When SiMgOxNy glass (Si:Mg = 86:14, O:N = 94:6) is calculated with r2SCAN (remark: a learned potential made the glass), the computed bandgap energy with band tails included is 4.376 eV.